Simulation summary

Ta4Nb2V in Cmmm by BLYP (remark: doubtful: it includes the strain energy of another functional's geometry) -> energy of mixing from Ta4V3 and Ta4Nb3 in the P6/mmm structure 5.100 meV/atom